DFT-HSE06 run on As₂In₃Sb(010) (Cmc2₁, orthorhombic), film thickness 11.4 Å finished: calculated energy gap = 1.08 eV